Calculated properties

[DFT (PBEsol)] SrAs2 in P21/m: density = 5.317 g/cm³, mean distance to the nearest neighbour = 2.731 Å, lattice constant a = 4.546 Å, lattice constant b = 3.891 Å, lattice constant c = 8.535 Å, β of the conventional cell = 100.7 °
[r2SCAN meta-GGA] K3VO4 (tripotassium vanadate) in Imm2, orthorhombic: density = 2.505 g/cm³, mean distance to the nearest neighbour = 2.014 Å, lattice constant a = 5.968 Å, lattice constant b = 8.204 Å, lattice constant c = 6.288 Å, mean distance from the K site to its first shell of neighbours = 2.670 Å
[r2SCAN+rVV10] SnTiS2Se2 in P3m1, trigonal: density = 4.684 g/cm³, mean distance to the nearest neighbour = 2.545 Å, lattice constant a = 3.625 Å, lattice constant c = 24.21 Å, mean distance from the Ti site to its 6 nearest neighbours = 2.520 Å
[DFT (PBEsol)] Mo2Cu3Ni in P-6m2, hexagonal: density = 9.562 g/cm³, mean distance to the nearest neighbour = 2.550 Å, lattice constant a = 2.612 Å, lattice constant c = 12.97 Å, mean distance from the Cu site to its 12 nearest neighbours = 2.624 Å
[r2SCAN meta-GGA] FeCoPt2Ni4 in C222, orthorhombic: density = 12.64 g/cm³, mean distance to the nearest neighbour = 2.567 Å, lattice constant a = 5.199 Å, lattice constant b = 7.184 Å, lattice constant c = 5.202 Å, mean distance from Co to its 12 nearest neighbours = 2.577 Å
[DFT (PBEsol)] CrCo2 in P6_3/mmc, hexagonal: density = 9.118 g/cm³, mean distance to the nearest neighbour = 2.408 Å, lattice constant a = 2.448 Å, lattice constant c = 11.92 Å, mean distance from the Co site to its 12 nearest neighbours = 2.451 Å
[r2SCAN meta-GGA] InGa3PBi3 in P3m1: density = 6.693 g/cm³, mean distance to the nearest neighbour = 2.661 Å, lattice constant a = 4.389 Å, lattice constant c = 14.61 Å, mean distance from the Bi site to its 4 nearest neighbours = 2.753 Å
[r2SCAN meta-GGA] AlInNb2O8 in Cm, monoclinic: density = 4.820 g/cm³, mean distance to the nearest neighbour = 1.901 Å, lattice constant a = 12.70 Å, lattice constant b = 3.840 Å, lattice constant c = 6.742 Å, β of the conventional cell = 107.2 °
[r2SCAN meta-GGA] TaMo2N in C2/m, monoclinic: density = 11.88 g/cm³, mean distance to the nearest neighbour = 2.122 Å, lattice constant a = 8.900 Å, lattice constant b = 4.355 Å, lattice constant c = 2.827 Å, β of the conventional cell = 99.37 °
[r2SCAN meta-GGA] CrNi2PtN in P4/mmm, tetragonal: density = 11.16 g/cm³, mean distance to the nearest neighbour = 2.074 Å, mean distance from Ni to its 2 nearest neighbours = 1.915 Å, mean distance from Cr to its 2 nearest neighbours = 1.918 Å
[HSE06 hybrid DFT] Rb2CuAgZn2Se4 in C2/m, monoclinic: density = 4.714 g/cm³, mean distance to the nearest neighbour = 2.644 Å, lattice constant a = 14.07 Å, lattice constant b = 6.161 Å, lattice constant c = 6.413 Å, β of the conventional cell = 91.18 °
[r2SCAN meta-GGA] MoAlSi in P3_212, trigonal: density = 5.903 g/cm³, mean distance to the nearest neighbour = 2.576 Å, lattice constant a = 4.729 Å, lattice constant c = 6.580 Å, mean distance from the Mo site to its 12 nearest neighbours = 2.756 Å
[r2SCAN meta-GGA] Ga3AlAs3Bi in R3m, rhombohedral: density = 5.577 g/cm³, mean distance to the nearest neighbour = 2.486 Å, lattice constant a = 4.124 Å, lattice constant c = 40.63 Å, mean distance from the Bi site to its 4 nearest neighbours = 2.659 Å
[DFT (PBEsol)] CoTe5 in P2/m, monoclinic: density = 7.061 g/cm³, mean distance to the nearest neighbour = 2.754 Å, lattice constant a = 3.868 Å, lattice constant b = 5.854 Å, lattice constant c = 7.449 Å, β of the conventional cell = 103.7 °
[HSE06 hybrid DFT] Be3MgTe4 in P-43m, cubic: density = 4.656 g/cm³, mean distance to the nearest neighbour = 2.511 Å, lattice constant a = 5.852 Å, mean distance from the Mg site to its 4 nearest neighbours = 2.696 Å
[r2SCAN meta-GGA] Pd7Zn in Fm-3m, cubic: density = 11.44 g/cm³, mean distance to the nearest neighbour = 2.750 Å, lattice constant a = 7.779 Å, mean distance from the Zn site to its 12 nearest neighbours = 2.750 Å
[rVV10] PtGeSe2Te2 in P-1, triclinic: density = 7.524 g/cm³, mean distance to the nearest neighbour = 2.660 Å, lattice constant a = 6.758 Å, lattice constant b = 6.833 Å, lattice constant c = 7.879 Å, mean distance from Pt to its 6 nearest neighbours = 2.679 Å
[DFT (PBEsol)] Cu2Sn2As3Sb in C2, monoclinic: density = 5.974 g/cm³, mean distance to the nearest neighbour = 2.433 Å, lattice constant a = 12.91 Å, lattice constant b = 5.846 Å, lattice constant c = 5.759 Å, β of the conventional cell = 114.6 °
[HSE06 hybrid DFT] Mg2ZnS3 in Cc, monoclinic: density = 2.672 g/cm³, mean distance to the nearest neighbour = 2.388 Å, lattice constant a = 6.837 Å, lattice constant b = 11.86 Å, lattice constant c = 6.830 Å, β of the conventional cell = 109.4 °
[r2SCAN meta-GGA] NaAlPb2O6 in R3, rhombohedral: density = 7.634 g/cm³, mean distance to the nearest neighbour = 2.000 Å, lattice constant a = 5.403 Å, lattice constant c = 14.46 Å, mean distance from the Al site to its 6 nearest neighbours = 1.931 Å
[r2SCAN meta-GGA] Rb3TaTe2Po2 in Fmm2, orthorhombic: density = 5.091 g/cm³, mean distance to the nearest neighbour = 3.021 Å, lattice constant a = 11.67 Å, lattice constant b = 13.63 Å, lattice constant c = 9.107 Å, mean distance from Te to its nearest neighbour = 2.606 Å
[r2SCAN meta-GGA] Ta2TiAl9 in Fmmm, orthorhombic: density = 5.771 g/cm³, mean distance to the nearest neighbour = 2.699 Å, lattice constant a = 5.416 Å, lattice constant b = 8.539 Å, lattice constant c = 16.24 Å, mean distance from the Ti site to its 12 nearest neighbours = 2.809 Å
[r2SCAN meta-GGA] Ag4LiI5 in R-3m, rhombohedral: density = 6.242 g/cm³, mean distance to the nearest neighbour = 3.051 Å, lattice constant a = 4.326 Å, lattice constant c = 52.84 Å, mean distance from the Ag site to its 6 nearest neighbours = 3.063 Å
[r2SCAN meta-GGA] La2NiPd3As4 in C222, orthorhombic: density = 8.346 g/cm³, mean distance to the nearest neighbour = 2.618 Å, lattice constant a = 6.078 Å, lattice constant b = 10.28 Å, lattice constant c = 6.083 Å, mean distance from Ni to its 4 nearest neighbours = 2.419 Å
[DFT (PBEsol)] BaMg8As6 in R-3: density = 3.757 g/cm³, mean distance to the nearest neighbour = 2.670 Å, lattice constant a = 7.502 Å, lattice constant c = 21.26 Å, mean distance from the Mg site to its first shell of neighbours = 2.993 Å
[r2SCAN meta-GGA] PbF4 (lead(IV) fluoride) in I4_1/amd, tetragonal: density = 7.112 g/cm³, mean distance to the nearest neighbour = 2.091 Å, lattice constant a = 6.635 Å, lattice constant c = 6.007 Å, mean distance from the Pb site to its 6 nearest neighbours = 2.160 Å; vs observed: PbF4 (I4/mmm): density 6.7 g/cm³ (293 K)
[DFT (PBEsol)] Nb4Ru3Al in P4/mmm: density = 9.212 g/cm³, mean distance to the nearest neighbour = 2.726 Å, lattice constant a = 2.982 Å, lattice constant c = 14.23 Å, mean distance from the Nb site to its 12 nearest neighbours = 2.834 Å
[HSE06 hybrid DFT] TlPbI3 (thallium lead triiodide) in I4/mcm, tetragonal: density = 5.627 g/cm³, mean distance to the nearest neighbour = 3.296 Å, lattice constant a = 8.607 Å, lattice constant c = 12.62 Å, mean distance from the Tl site to its 8 nearest neighbours = 4.027 Å; vs observed: TlPbI3 (Cmcm): density 6.44 g/cm³ (X-ray density from unit cell)
[r2SCAN meta-GGA] W3In in Pm-3n, cubic: density = 16.63 g/cm³, mean distance to the nearest neighbour = 2.628 Å, lattice constant a = 5.105 Å, mean distance from the W site to its 14 nearest neighbours = 2.967 Å
[r2SCAN meta-GGA] KLuO2 in P6_3/mmc, hexagonal: density = 6.723 g/cm³, mean distance to the nearest neighbour = 2.380 Å, lattice constant a = 3.367 Å, lattice constant c = 12.38 Å, mean distance from the Lu site to its 6 nearest neighbours = 2.254 Å
[DFT (PBEsol)] YAg in P6_3/mmc, hexagonal: density = 6.305 g/cm³, mean distance to the nearest neighbour = 2.960 Å, lattice constant a = 4.138 Å, lattice constant c = 6.990 Å, mean distance from the Ag site to its 8 nearest neighbours = 3.094 Å
[r2SCAN meta-GGA] indium(III) antimonide-I, +1.2% uniaxial strain along [110]: density = 5.544 g/cm³, mean distance to the nearest neighbour = 2.840 Å, shortest distance from In to its first shell of neighbours = 2.840 Å, longest distance from In to its first shell of neighbours = 2.849 Å, mean transverse strain = -0.309 %; vs observed: unstrained InSb (zincblende, F-43m): density 5.7751 g/cm³ (300 K)